PBEsol run on Au8 Li1 (I4/mmm, No. 139) finished: incompressibility = 155 GPa
PET-OMAD-S (machine-learned potential) run on Au4 Ba3 Sr1 (P3m1, No. 156) finished: incompressibility = 23 GPa
PBEsol run on SrAg4Ge3 (P4/mmm) finished: incompressibility = 78 GPa
MACE-MPA-0 (machine-learned potential) run on Co3 In1 Mn2 (P3̄m1, No. 164) finished: incompressibility = 154 GPa
PBEsol run on Ba2 Hg1 O6 Ru1 (Fm3̄m, No. 225) finished: incompressibility = 126 GPa
PBEsol run on ZrTaNb6 (Amm2) finished: incompressibility = 168 GPa
MACE-MPA-0+D3(BJ) (machine-learned potential) run on Li1 O2 Sb1 (P2₁/m, No. 11) (remark: doubtful: it relaxed to a cell whose proportions differ from the given one's by over 8%) finished: incompressibility = 36 GPa
PET-OMAD-S (machine-learned potential) run on Cu1 Sb3 Ti2 (P4̄m2, No. 115), lattice fixed to that of CuTa₂Sb₃ finished: incompressibility = 95 GPa
PBEsol run on Au5 La1 (P6/mmm, No. 191) finished: incompressibility = 132 GPa
EAM (force field) run on Co3 Fe2 Pd4 (C2/m, No. 12) finished: incompressibility = 184 GPa
PET-OMAD-S (machine-learned potential) run on Se2 Sn1 Zn1 (P4/mmm, No. 123) finished: incompressibility = 62 GPa
PBEsol run on Ag2 Cu7 (P3̄1m, No. 162) finished: incompressibility = 152 GPa